First-principles data

| crystal | symmetry | system | functional | remark | distance between the La-O neighbours that the load stretches most (at 0% shear strain) [Å] | distance between the La-O neighbours that the load stretches most (at 1.4% shear strain) [Å] | distance between the La-O neighbours that the load stretches most (at 3.5% shear strain) [Å] | distance between the La-O neighbours that the load stretches most (at 7% shear strain) [Å] | distance between the La-O neighbours that the load stretches most (at 10.5% shear strain) [Å] | distance between the La-O neighbours that the load stretches most (at 14% shear strain) [Å] |
|---|---|---|---|---|---|---|---|---|---|---|
| La2O3 | P-3m1 | A-type structure, in shear on (0001) along [-12-10], other stresses relaxed | r2SCAN | the indices depend on the axes' setting, which may be turned 180° about c from the usual one | 2.726 | 2.764 | 2.823 | 2.930 | 3.047 | 3.181 |